Simulation summary

We ran vdW-DF-C09 on WPtNi (I4mm) and found that its density of states within about 0.2 eV of the Fermi level is 0.866 states/eV per atom and its mean Fermi velocity is 3.842 10⁵ m/s. We ran HSE06+D3 on GaGeSe (R-3m) and found that its theoretical smallest direct gap is 1.054 eV. When ordered Cd0.5Hg0.5O (Pmmn) is calculated with r²SCAN+D3(BJ), the density of states within about 0.4 eV of the Fermi level is 0.285 states/eV per atom. We ran EV93 on the (110) surface plane of ordered Zr0.8Ti0.2C (I4/mmm) (9.2 Å thick) and found that its density of states within about 0.2 eV of the Fermi level is 0.152 states/eV per atom. When Mo incorporated on the W sublattice (Mo(W)) (site 1 of 3) in W2N3 (Cm) (substitution level 1/12) is calculated with r²SCAN (remark: doubtful: the average over energy may be far from the value at the Fermi level itself, and can even change the other way), the density of states within about 0.4 eV of the Fermi level is 0.086 states/eV per atom. We ran HSE on a neutral Zr vacancy (site 1 of 2) in Zr2WMoC4 (P2/m) (32-atom cell) and found that its density of states within about 0.4 eV of the Fermi level is 0.241 states/eV per atom. When the (11-20) surface plane of ScRu2CoGa4 (R-3m) (10.6 Å thick) is calculated with HSEsol, the work function is 4.6 eV. When Sr2Pb4Te3Se3 (C2/m) is calculated with GGA-PBEsol, the mean electron mass is 0.17 electron masses. We ran GAM on a neutral Sr vacancy (4-fold site) in Sr3Ta2O8 (R-3m) (52-atom cell, from the pure elements) (remark: doubtful: it includes the strain energy of another functional's geometry) and found that its defect formation energy is 7.8 eV. When Sn incorporated on the Ga sublattice (Sn(Ga)) in LaY2Ga6 (P-31m) (substitution level 1/18) is calculated with r²SCAN+SOC (remark: doubtful: it includes the strain energy of another functional's geometry), the substitution energy is 0.4 eV. We ran GGA-PBEsol on Ta incorporated on the Nb sublattice (Ta(Nb)) in HfNbCS (P-6m2) (substitution level 1/8) and found that its substitution energy is 0.2 eV. When the (100) surface of SrAg2Al2 (I4/mmm) (8.7 Å film) is calculated with r²SCAN, the work function is 3.5 eV.